First-principles data

| formula | space group | functional | result |
|---|---|---|---|
| Pt3KCsSe4 | Fmm2 | DFT-PBEsol | ΔE_f -0.66 eV atom⁻¹ |
| Hg8S6TeSe | Pm | PET-MAD-S 1.6 (machine-learned potential) | transverse acoustic velocity v_T in polycrystalline form 1.313 km/s; Debye temperature from elastic constants 146.1 K |